{"formula": "vanadium carbide (V3C)", "sg": "Pnma", "xc": "r²SCAN", "electric field gradient Vzz at C [×10²¹ V/m²]": -0.70, "C-site field-gradient asymmetry parameter": 0.31}
{"formula": "thallium strontium uranium sulfide (Tl2Sr2US6)", "sg": "C2/m", "xc": "r2SCAN+rVV10", "electric field gradient Vzz at U [×10²¹ V/m²]": 4.59, "U-site field-gradient asymmetry parameter": 0.59}
{"formula": "SrSeO4", "sg": "Cmce", "xc": "r²SCAN", "electric field gradient Vzz at Sr [×10²¹ V/m²]": -2.55, "Sr-site field-gradient asymmetry parameter": 0.94, "absolute value of the nuclear quadrupole coupling constant of strontium [MHz]": 18.8, "highest NQR transition frequency for Sr [MHz]": 2.90, "electric field gradient Vzz at Se [×10²¹ V/m²]": -0.63, "Se-site field-gradient asymmetry parameter": 0.85}
{"formula": "lithium neptunium chloride (LiNp2Cl11)", "sg": "Ibam", "xc": "r2SCAN+rVV10", "electric field gradient Vzz at Li [×10²¹ V/m²]": 0.166, "Li-site field-gradient asymmetry parameter": 0.28, "absolute value of the nuclear quadrupole coupling constant of lithium [MHz]": 0.160, "highest NQR transition frequency for Li [MHz]": 0.081}
{"formula": "barium calcium gold nitride (BaCaAuN)", "sg": "Cmcm", "xc": "r²SCAN", "electric field gradient Vzz at Ba [×10²¹ V/m²]": 10.8, "Ba-site field-gradient asymmetry parameter": 0.18, "absolute value of the nuclear quadrupole coupling constant of barium [MHz]": 61.4, "highest NQR transition frequency for Ba [MHz]": 30.9, "electric field gradient Vzz at Ca [×10²¹ V/m²]": -4.22, "Ca-site field-gradient asymmetry parameter": 0.90}
{"formula": "rubidium scandium thorium telluride (Rb3ScTh2Te6)", "sg": "C2/m", "xc": "r2SCAN+rVV10", "electric field gradient Vzz at Sc [×10²¹ V/m²]": -0.87, "Sc-site field-gradient asymmetry parameter": 0.02, "absolute value of the nuclear quadrupole coupling constant of scandium [MHz]": 4.62, "highest NQR transition frequency for Sc [MHz]": 0.990, "electric field gradient Vzz at Th [×10²¹ V/m²]": 1.43, "Th-site field-gradient asymmetry parameter": 0.02}
{"formula": "ZrAg2Zn intermetallic", "sg": "P4mm", "xc": "r²SCAN", "electric field gradient Vzz at Zr [×10²¹ V/m²]": 3.66, "Zr-site field-gradient asymmetry parameter": 0.00, "absolute value of the nuclear quadrupole coupling constant of zirconium [MHz]": 15.6, "highest NQR transition frequency for Zr [MHz]": 4.67, "electric field gradient Vzz at Zn [×10²¹ V/m²]": -0.25, "Zn-site field-gradient asymmetry parameter": 0.00}
{"formula": "Y3Cu4As4O2", "sg": "I4/mmm", "xc": "r²SCAN", "electric field gradient Vzz at Cu [×10²¹ V/m²]": -3.63, "Cu-site field-gradient asymmetry parameter": 0.30, "absolute value of the nuclear quadrupole coupling constant of copper [MHz]": 19.3, "highest NQR transition frequency for Cu [MHz]": 9.81, "electric field gradient Vzz at O [×10²¹ V/m²]": 0.86, "O-site field-gradient asymmetry parameter": 0.00}
{"formula": "Rb2LiGaBi2 intermetallic", "sg": "Ibam", "xc": "r2SCAN+rVV10", "electric field gradient Vzz at Rb [×10²¹ V/m²]": -1.80, "Rb-site field-gradient asymmetry parameter": 0.35, "absolute value of the nuclear quadrupole coupling constant of rubidium [MHz]": 5.81, "highest NQR transition frequency for Rb [MHz]": 2.96, "electric field gradient Vzz at Li [×10²¹ V/m²]": -0.068, "Li-site field-gradient asymmetry parameter": 0.97}
{"formula": "lanthanum ruthenium silicide (La2Ru5Si4)", "sg": "Fmmm", "xc": "r²SCAN", "electric field gradient Vzz at La [×10²¹ V/m²]": 20.1, "La-site field-gradient asymmetry parameter": 0.56, "absolute value of the nuclear quadrupole coupling constant of lanthanum [MHz]": 100, "highest NQR transition frequency for La [MHz]": 20.8, "electric field gradient Vzz at Si [×10²¹ V/m²]": 3.88, "Si-site field-gradient asymmetry parameter": 0.71}
{"formula": "Ca2RuCu3Ge4", "sg": "P-4m2", "xc": "r²SCAN", "electric field gradient Vzz at Ca [×10²¹ V/m²]": -0.52, "Ca-site field-gradient asymmetry parameter": 0.28, "absolute value of the nuclear quadrupole coupling constant of calcium [MHz]": 0.512, "highest NQR transition frequency for Ca [MHz]": 0.109, "electric field gradient Vzz at Ru [×10²¹ V/m²]": -4.55, "Ru-site field-gradient asymmetry parameter": 0.00}
{"formula": "Sr2Au4GaSn3", "sg": "P-4m2", "xc": "r²SCAN", "electric field gradient Vzz at Sr [×10²¹ V/m²]": 1.60, "Sr-site field-gradient asymmetry parameter": 0.34, "absolute value of the nuclear quadrupole coupling constant of strontium [MHz]": 11.8, "highest NQR transition frequency for Sr [MHz]": 1.95, "electric field gradient Vzz at Ga [×10²¹ V/m²]": -3.53, "Ga-site field-gradient asymmetry parameter": 0.00}